Computed values

elemental silicon (Fd-3m), Mn on an interstitial site at the Shockley partial with a 90° angle between Burgers vector and dislocation line, Burgers vector 1/6⟨112⟩, line along ⟨110⟩, glide plane (111), core structure: glide set, with the single-period reconstruction, one defect per 15.4 Å of line | DFT-r2SCAN | distance from Mn to its nearest atom (in the bulk, charge +1): 2.42 Å | Löwdin charge of Mn (in the bulk, charge +1): 0.80 e | Hirshfeld moment of Mn (in the bulk, charge +1): 3.27 μB
reaction Ru(MeCp)2* → Ru(MeCp)* + (MeCp)* on Ru(0001) precovered with 1.3 (MeCp) per nm², supercell area of 1.59 nm² | RPBE//rev-vdW-DF2 (remark: the clean surface was searched harder than the layer; DFT didn't follow the whole path; the clean surface's value is doubtful) | energy of the transition state less that on the clean surface, both relative to the gas: 0.66 eV
loss of one Cl atom from adsorbed SiCl2CH2CHCH2 to the Co/Si-terminated CoSi2(110) surface, leaving SiClCH2CHCH2* and Cl* | RPBE//rev-vdW-DF2 (remark: not checked against measurements; the surface itself rearranges) | reaction energy (each species adsorbed separately): 0.09 eV
wurtzite GaN (P63mc), Mn on Ga's site next to P on N's site, charge +1, spin 3/2, about Cs symmetry, nucleus: Ga with 4 N at 1.92 to 1.99 Å, 2.92 Å from the atom with the most spin | r²SCAN on HSE06 geometries | quadrupole coupling eQVzz/h of ⁶⁹Ga: 17.4 MHz | net spin on the atom (in its Voronoi cell): 0.005 electrons
α-cristobalite SiO2(101) slab bearing 4.9 single silanols (≡Si-OH) per square nanometer of surface, band of the O-H stretch of hydrogen-bonded OH bonded to Si (the lower in wavenumber of 2 such; one mode per cell) at the reacting site after the step Sn-O-H* + HfCl4 → Sn-O-HfCl3* + HCl (earlier: SnCl4 binds at O-H and loses Cl as HCl, then H2O replaces the grafted group's Cl with OH, releasing HCl (three times)), 1.6 nm² surface cell | r²SCAN+rVV10 (remark: the product may have lower forms) | mean length of the stretching bonds: 0.972 Å | Cartesian force constant between the bond's two atoms (along the bond): 44.6 eV/Å² | hydrogen-bond length from H to O: 1.90 Å
cubic diamond (carbon), Cl in an interstitial position (Cl_i), q = -1 | PBEsol (partly with r²SCAN force constants) + T-matrix (remark: not checked against measurements; from a small supercell, whose images affect the defect strongly) | lowest resonant phonon-scattering frequency (sharp or broad, from the scattering phase shifts): 7.2 THz
amorphous In-Ga-Zn-O (In:Ga:Zn = 1:4:1), O atom (of a hydroxyl; neighbours Ga at 1.89 Å (which has 5 O), Ga at 1.90 Å (4 O); H at 1.002 Å; 1.0 Å from the defect) at interstitial H (charge -1; as a hydroxyl; nearest metals Ga at 2.3 Å, Ga at 2.4 Å, Ga at 2.6 Å, Ga at 2.7 Å and Ga at 2.8 Å) | DFT-r2SCAN (remark: not checked against measurements; a learned potential made the glass; metals trap two of the electrons, and in HSE06 such forms are almost never as stable as charge +1; includes a lasting rearrangement of the glass; without the cell's charged background, about 0.2 eV higher per unit of positive charge; with the core hole its sign may differ) | initial-state O 1s binding-energy shift (relative to its element's mean in the defect-free film): 1.10 eV | initial-state O 1s binding-energy shift (relative to the same atom without the defect): 0.60 eV
amorphous In-Ga-Zn-O (In:Ga:Zn = 2:1:3), Zn atom (bonded to 5 O at 1.95 to 2.31 Å), non-defective cell, melt-quench realization 6 | HSE06 on r²SCAN geometries (remark: such values missed their lab check; a learned potential made the glass) | quadrupole coupling C_Q of ⁶⁷Zn: 25.9 MHz
amorphous In-Ga-Zn-O (In:Ga:Zn = 1:1:2), O atom (bonded to 3 In and 1 Ga at 1.92 to 2.20 Å), non-defective cell, melt-quench realization 7 | DFT-r2SCAN (remark: such values missed their lab check; a learned potential made the glass) | quadrupole coupling C_Q of ¹⁷O: -2.52 MHz | field-gradient asymmetry η: 0.77
hafnium orthosilicate (I41/amd), P substituting for Si complexed with Si on the Hf site (PSi–SiHf), q = +1 | DFT-r2SCAN | Bader charge of O (mean over 2 atoms 1.6 Å from the defect's centre): -1.48 e | Bader charge of Si (one atom 1.8 Å from the defect's centre): 3.19 e | Bader charge of O (one atom 1.9 Å from the defect's centre): -1.57 e | Bader charge of O (one atom 2.3 Å from the defect's centre): -1.48 e | Bader charge of O (mean over 2 atoms 2.4 Å from the defect's centre): -1.58 e | Bader charge of O (one atom 3.0 Å from the defect's centre): -1.47 e
fluorinated (-111) surface of monoclinic HfO2 with 18.3 F atoms per nm², I atom (bonded to Hf, and to Hf of the surface) of intact adsorbed HfI4, θ = 0.76 nm⁻² | r²SCAN ΔSCF on r²SCAN+rVV10 geometries (remark: its lab check passed, but had no case like this; the surface is metastable, as it has a lower form; at best metastable, as a reacted form is lower; a bond of the surface opens) | core-level I 3d5/2 binding energy (from the vacuum level of the adsorbate-free surface, calibrated to one measured line): 625.44 eV
the aqueous cleavage of the Ge-N bond of GeF3-NH2 (a cluster model of the oxidised surface of a nitride of Ge) by acid hydrolysis with H3O⁺, 3 further explicit waters, etchant at 1 mol/L, associative path | PBE0-D3(BJ)/SMD//B3LYP-D4 (remark: this method missed its lab check) | Gibbs energy of the reactant complex relative to the separated reactants (25 °C): 29.0 kJ/mol | Gibbs energy of the first transition state relative to the separated reactants (Ge-O forms, 25 °C): 33.1 kJ/mol | Gibbs energy of the first intermediate relative to the separated reactants (adduct, 25 °C): 13.4 kJ/mol | Gibbs energy of the second intermediate relative to the separated reactants (adduct, 25 °C): -24.0 kJ/mol | Gibbs energy of the third transition state relative to the separated reactants (Ge-O forms, 25 °C): -9.3 kJ/mol | Gibbs energy of the third intermediate relative to the separated reactants (adduct, 25 °C): -59.5 kJ/mol
alpha-aluminium oxide, Ta in an interstitial position (Ta_i), charge -1, spin 1, about C1 symmetry, nucleus: O with 4 Al at 1.78 to 1.90 Å, part of the defect, 2.94 Å from the atom with the most spin | DFT-HSE06 (remark: this charge is never the stable one; the ground state is unsure) | principal ¹⁷O hyperfine value (smallest in size): -6.81 MHz | principal ¹⁷O hyperfine value (middle in size): -10.1 MHz | principal ¹⁷O hyperfine value (largest in size): -16.7 MHz | core-polarization part of the isotropic ¹⁷O hyperfine coupling: 2.61 MHz
Al4Sb3As (P-43m), I on Sb's site, an ordered alloy | DFT-HSE06 (remark: a further charge may be stable) | highest stable charge: 2 e | lowest stable charge: 0.00 e
amorphous In-Zn-O with In:Zn = 1:2, Zn atom (neighbours O at 1.98, 1.99, 2.17 and 2.20 Å; H at 1.67 Å; nearest metal Zn at 2.92 Å; 1.67 Å from the defect) at interstitial H (charge -1; as H on metal; nearest metals Zn at 1.7 Å, Zn at 2.0 Å, In at 2.0 Å, In at 2.8 Å and Zn at 3.3 Å) | LAK on r²SCAN geometries (remark: such values missed their lab check; a learned potential made the glass; it may ionize in a larger cell; usually not the lowest form at this charge) | quadrupole coupling C_Q of ⁶⁷Zn: -20.4 MHz | field-gradient asymmetry η: 0.73
clean Ge(100)-p(2×2) with buckled dimers, P atom (in Cl2P; bonded to 2 Cl, and to Ge of the surface) of reacted PCl3 (split into Cl2P (on Ge) and Cl (on Ge)), θ = 0.78 nm⁻² | PBEsol ΔSCF on r²SCAN+rVV10 geometries (remark: its lab check passed, but had no case like this; other products may be lower; less sure, as electrons probably drifted into a level that the hole pulls down) | core-level P 2p3/2 binding energy (from the vacuum level of the adsorbate-free surface, calibrated to one measured line): 135.98 eV
4H-carborundum, Ge substituting for Si complexed with P substituting for Si (GeSi–PSi), 4H polytype, charge +1, on the Si site with 4 C at 1.89 to 1.90 Å and the Si site with 4 C at 1.88 to 1.89 Å, atom: C with 1 P at 1.81 Å, 2 Si at 1.91 Å and 1 Ge at 1.99 Å, 1.8 Å from the defect | HSE06 ΔSCF on r²SCAN geometries (remark: such values missed their lab check) | core-level C 1s binding-energy shift (relative to the same site in the perfect crystal): 1.17 eV | core-level C 1s binding-energy shift (relative to the mean over C's sites in the perfect crystal): 1.20 eV
vanadium interstitial in amorphous Si3N4, energetically preferred site of each cell, arithmetic mean over cells | HSE06 on r²SCAN geometries (remark: not checked against measurements; a learned potential made the glass; the guest binds to a flaw of the glass in some cells) | transition level above valence band (+3/+2): 1.08 eV | transition level above valence band (+2/0): 2.08 eV
Ta4N5 (I4/m), interstitial O, most stable site, O next to 3 Ta and 4 N | DFT-r2SCAN | vibrational energy ħω of O in the fixed host (lowest of three modes): 65 meV | vibrational energy ħω of O in the fixed host (middle of three modes): 83 meV | vibrational energy ħω of O in the fixed host (highest of three modes): 84 meV
baddeleyite (zirconium oxide), Ti substituting for Zr complexed with Y substituting for Zr (TiZr–YZr), charge 0, spin 1/2, about C1 symmetry, nucleus: O with 1 Ti at 1.86 Å, 1 Zr at 2.14 Å and 1 Y at 2.47 Å, 2.33 Å from the atom with the most spin | DFT-HSE06 (remark: a lower, rearranged state exists) | principal ¹⁷O hyperfine value (smallest in size): 2.87 MHz | principal ¹⁷O hyperfine value (middle in size): 4.07 MHz | principal ¹⁷O hyperfine value (largest in size): -99.5 MHz | core-polarization part of the isotropic ¹⁷O hyperfine coupling: 30.1 MHz
interstitial O near the interface of amorphous Al2O3 on amorphous SiO2, 2.6 Å into the amorphous Al2O3 from interface 1, bonded to 1 Al + 1 Si at charge +1, bonded to 1 Al + 1 Si at charge -2 | TASK (remark: one site in one model; one charge is only metastable; the glass itself may hold the carrier; includes a wider rearrangement of the stack; the defect moves or rebonds away from this site; not converged with the cell's size; its depth differs with its charge; the same calculation in HSE06 missed its lab check) | transition level above valence band of amorphous Al2O3 (0/-1): -0.29 eV
thermal ALD, film: Ti5Si3, starting surface: Ti5Si3(0001), mixed Si/Ti termination, pulse sequence: Ti(CH3)Cl3, SiH3CH3, doses: 10 Pa for 2 s then 100 Pa for 10 s, with 5 s purges | a mean-field microkinetic model on RPBE//rev-vdW-DF2 (worse than guessing on published processes) (remark: this model missed its lab check; growth from the precursor alone may be false; the model has no sink for the precursor's carbon, so any that stays limits growth; saturation is unsure, as dense layers rebuild the surface; no growth of Ti5Si3, with solid SiC favoured; that may be false, as this functional puts deposition too far uphill; the precursor alone deposits more if its residues can form a compound) | net Si growth per cycle (300 °C): 0.00 atoms/nm² | net Ti growth per cycle (300 °C): 0.00 atoms/nm²
rutile germanium oxide, Ir substituting for Ge (IrGe), spin state with total moment 1 μB for defect charge 0 and 0 μB for defect charge -1 | DFT-r2SCAN | mass-weighted displacement ΔQ between the charge states (0/-1): 0.77 amu^½ Å | largest displacement of an atom between the charge states (0/-1): 0.05 Å
amorphous In-Ga-Zn-O (In:Ga:Zn = 5:1:6), O atom (bonded to 2 In, 1 Ga and 1 Zn; 2.67 Å from the defect) at an O vacancy holding one H (charge -1; as H on metal; the missing O was bonded to 2 In and 1 Ga; nearest metals Ga at 1.6 Å, In at 1.7 Å, In at 2.4 Å, Zn at 3.3 Å and Zn at 3.7 Å) | DFT-r2SCAN (remark: not checked against measurements; a learned potential made the glass; it may ionize in a larger cell; metals trap two of the electrons, and in HSE06 such forms are almost never as stable as charge +1; without the cell's charged background, about 0.2 eV higher per unit of positive charge; with the core hole its sign may differ) | initial-state O 1s binding-energy shift (relative to its element's mean in the defect-free film): -0.04 eV | initial-state O 1s binding-energy shift (relative to the same atom without the defect): -0.14 eV